First-principles data

At the DFT-LDA level, IrO2 (Pa-3, No. 205) shows a density of states within about 0.4 eV of the Fermi energy of 0.618 states/eV per atom.

According to r2SCAN meta-GGA, Ge11C (Cm) has a density of states within about 0.4 eV of the Fermi energy of 0.072 states/eV per atom.